When Al on Si's site near the interface of SiO2 on Si3N4 (1.1 Å into the amorphous SiO2 from interface 2, at a site bonded to 1 N + 3 O) is calculated with TASK (remark: one site in one model; one charge is only metastable; the same calculation in HSE06 missed its lab check), the ε(0/-1) − E_VBM, a-Si3N4 is -0.36 eV.